DFT results

optB88-vdW//rev-vdW-DF2 gives *Al(CH3)2Cl2 → *Al(CH3)2Cl + *Cl on the Al/Rh-terminated RhAl(110) facet (remark: this method puts whole depositions too far uphill) a reaction energy with each species adsorbed separately of -0.29 eV.
r2SCAN+rVV10//rev-vdW-DF2 gives the bond scission of adsorbed Mo(C2H5)F that gives Mo(C2H5)* and F* on molybdenum (110) (remark: this method puts whole depositions too far uphill) a reaction energy with each species adsorbed separately of 0.50 eV.
r2SCAN+rVV10 predicts that the reaction Si-O + H2O → Si-OH + H-O of one molecule with one Si-O bond in amorphous SiO2 of low density (at one 1.61 Å bond picked as typical, with the attacked Si bonded to 4 O, and the leaving O to 2 Si at an angle of 146° to the bond) (remark: this method missed its lab check on reaction energies; the glass is a bond-switching model) has an energy of reaction from the separated gas molecule and glass, negative when energetically favored of 0.34 eV.
optB88-vdW//rev-vdW-DF2 predicts that the reaction H2* + Cl* → HCl* + H* on Ru/Si-terminated CsCl-type RuSi(110) (remark: not checked against measurements) has a reaction energy with each species adsorbed separately of 0.60 eV.
optB88-vdW//r2SCAN+rVV10 gives the reaction O-H* + HfCp2Cl2 → O-Hf(C5H5)Cl2* + CpH (HfCp2Cl2 = dichlorobis(cyclopentadienyl)hafnium) at a full inhibitor layer of acetic acid (bound by AcOH + OH* → C2H3O2* + H2O; 6.7 per nm²), less one molecule per cell, on amorphous HfO2 surface with an OH density of 6.7 nm⁻² (1.19 nm² surface unit cell) (remark: not checked against measurements; a surface atom is drawn up, over an unknown barrier; one patch of a glass that a learned potential made) a ΔE_rxn (separated reactants → adsorbed products) of -1.29 eV and a reaction energy to the fully separated products, referenced to the separated reactants of -0.74 eV.
optB88-vdW//rev-vdW-DF2 predicts that cyclo[C(CHC)CCHCHCH]* → cyclo[C(CHC)CCCHCH]* + H* on the Al-terminated (100) surface of RuAl (remark: not checked against measurements) has a reaction energy with each species adsorbed separately of 0.32 eV.
RPBE//rev-vdW-DF2 gives CNH2* decomposition to CNH* + H* on the Si termination of C49-TiSi2(021) in the a < c < b cell setting (remark: not checked against measurements) a reaction energy with each species adsorbed separately of 0.02 eV.
r2SCAN+rVV10 gives the reaction [C2H3O2]* + MoCl5 → Cl* + [C2H3O2]MoCl4* at a full inhibitor layer of acetic acid (bound by AcOH → C2H3O2* + ½ H2; 5.6 per nm²) on clean (100) surface of TiN (1.78 nm² surface unit cell) (remark: not checked against measurements; its electronic state is in doubt) a ΔE_rxn (separated reactants → adsorbed products) of -1.61 eV.
ωB97M-V//r2SCAN+rVV10 predicts that the reaction O-H* + MoO2Br2 → O-MoO2Br* + HBr on amorphous TiO2 with 4.1 OH per nm² (1.46 nm² cell) (remark: not checked against measurements; one patch of a glass that a learned potential made) has a ΔE_rxn (separated reactants → adsorbed products) of -1.07 eV, a reaction energy to the fully separated products, referenced to the separated reactants of -0.60 eV and an energy of desorption of the volatile product of 0.46 eV.
optB88-vdW//rev-vdW-DF2 predicts that *SiH3F → *SiH3 + *F on the Ni/Si-terminated NiSi(111) facet (remark: not checked against measurements) has a reaction energy with each species adsorbed separately of -1.22 eV.
HSE06-D3(BJ)//r2SCAN+rVV10 with a ωB97M-V cluster correction gives the etch step (*Si)2(*SiCl)Si• + FNO(g) → (*Si)2(*SiCl)SiF + NO(g) (the dangling bond taking F from FNO) on Si(100)-(2×1):Cl with one Cl per dimer atom (1.18 nm² supercell) (remark: not checked against measurements; its electronic state is in doubt) an adsorbed product complex energy with respect to the isolated reactants of -3.24 eV and an E_des of the gaseous product of 0.07 eV.
HSE06-D3(BJ)//r2SCAN+rVV10 predicts that the reaction Ga (second layer) + Si (top layer) → Ga (top layer) + Si (second layer) (direct exchange between the top two layers; the two bonded atoms swap places directly, with no adatom or vacancy to help) on biaxially strained (+3.0%) clean Si(001)-(2×1) (surface cell area 2.51 nm²) (remark: not checked against measurements; a bare dimer is flat rather than buckled in some state; its electronic state is in doubt; on this stretched face a flat dimer may be lower; other bonds change too) has an E_rxn of -0.53 eV.
rev-vdW-DF2//r2SCAN+rVV10 gives the reaction Ru(tmm)(CO)3 → C7H5O3Ru* + H* (by C-H scission; Ru(tmm)(CO)3 = tricarbonyl(trimethylenemethane)ruthenium) at a full inhibitor layer of iodoethane (bound by EtI → C2H4* + I* + ½ H2; 2.5 per nm²) on pristine Ru(0001) (1.57 nm² surface unit cell) (remark: not checked against measurements) a ΔE_rxn (separated reactants → adsorbed products) of 0.25 eV.
rev-vdW-DF2 predicts that the reaction O2* → 2 O* on Ir(111) precovered with 1.9 (MeCp) per nm² (1.61 nm² surface supercell) (remark: not checked against measurements) has a reaction energy with each species adsorbed separately of -2.29 eV.
r2SCAN+rVV10//rev-vdW-DF2 predicts that the reaction Al(Me-amd)(C2H5)* → Al(C2H5)* + Me-amd* on Al/Co-terminated CoAl(110) (Me-amd: N,N'-dimethylacetamidinate) (remark: this method puts whole depositions too far uphill; the slab's lower magnetic state isn't used) has a reaction energy with each species adsorbed separately of -0.29 eV.
RPBE//r2SCAN+rVV10 gives the reaction SiH4(g) + Cl* → SiH3* + HCl(g) (exchange with a surface group; the two bonds swap partners) at a surface Ge atom next to Si on Cl-covered Si(001)-2×1 (surface cell area 2.36 nm²) (remark: not checked against measurements; other bonds change too) a reaction energy with both reactants and products at infinite separation of 0.34 eV and a product-complex energy relative to the separated reactants (products adsorbed, not yet desorbed) of 1.23 eV.